DFT results

formula	symmetry	system	functional	remark	result
trigonal BaSb$_{2}$O$_{6}$	P$\bar{3}$1m	+2.4% biaxial strain in the (0001) plane	DFT (PBEsol)	-	E$_{strain}$ 13.57 meV per atom; direction-averaged in-plane stress σ$_{ip}$ (positive for tension) 5.824 GPa
cubic Li$_{8}$S$_{3}$O	Pm$\bar{3}$m	+2.25% biaxial strain in the (001) plane, other dimensions held	PBEsol+D3(BJ)	-	E$_{strain}$ 5.197 meV per atom; direction-averaged in-plane stress σ$_{ip}$ (positive for tension) 2.742 GPa
hcp Rh	P6$_{3}$/mmc	+0.5% uniaxial strain along [0001]	PET-OMAD-S (machine-learned potential)	-	E$_{strain}$ 0.331 meV per atom; applied uniaxial stress (σ > 0 for tension) 1.576 GPa
hexagonal WMoS$_{4}$ (tungsten molybdenum sulfide)	P$\bar{6}$m2	+1.5% biaxial strain in the (0001) plane	GFN1-xTB (tight binding)	doubtful: it relaxed to a cell whose proportions differ from the given one's by over 8%	E$_{strain}$ 5.070 meV per atom; direction-averaged in-plane stress σ$_{ip}$ (positive for tension) 3.047 GPa
cubic Bi$_{2}$O$_{3}$ (bismuth oxide)	Fd$\bar{3}$m	+0.5% biaxial strain in the (111) plane	rev-vdW-DF2	-	E$_{strain}$ 0.074 meV per atom; direction-averaged in-plane stress σ$_{ip}$ (positive for tension) 0.362 GPa
trigonal MgSnN$_{2}$ (magnesium tin nitride)	P3m1	+0.8% biaxial strain in the (11-20) plane	WC	-	E$_{strain}$ 1.143 meV per atom; direction-averaged in-plane stress σ$_{ip}$ (positive for tension) 1.591 GPa
t-ZrO$_{2}$	-	+3% biaxial strain in the (001) plane	rigid-ion Morse (force field)	doubtful	E$_{strain}$ 43.29 meV per atom; direction-averaged in-plane stress σ$_{ip}$ (positive for tension) 19.86 GPa
rhombohedral ZnGeN$_{2}$	R3m	+1.6% biaxial strain in the (0001) plane, other dimensions held	PET-OMAD-S (machine-learned potential)	-	E$_{strain}$ 6.897 meV per atom; direction-averaged in-plane stress σ$_{ip}$ (positive for tension) 5.832 GPa
trigonal In$_{5}$BN$_{4}$P$_{2}$	P3m1	-1% biaxial strain in the (0001) plane	SevenNet-0+D3(BJ) (machine-learned potential)	-	E$_{strain}$ 1.389 meV per atom; direction-averaged in-plane stress σ$_{ip}$ (positive for tension) -1.334 GPa
orthorhombic TiTa$_{2}$NbC$_{4}$ (titanium tantalum niobium carbide)	Cmmm	+4.5% shear strain between [100] and [001]	PET-OMat-S (machine-learned potential)	-	E$_{strain}$ 16.53 meV per atom; σ$_{shear}$ 10.74 GPa
monoclinic In$_{3}$Al$_{5}$Sb$_{8}$ (indium aluminum antimonide)	Cm	+3% biaxial strain in the (010) plane	DFT (PBEsol)	-	E$_{strain}$ 16.55 meV per atom; direction-averaged in-plane stress σ$_{ip}$ (positive for tension) 2.770 GPa
trigonal SiGe	P3m1	-1% uniaxial strain along [1-100]	PET-OMAD-S (machine-learned potential)	-	E$_{strain}$ 0.734 meV per atom; applied uniaxial stress (σ > 0 for tension) -1.155 GPa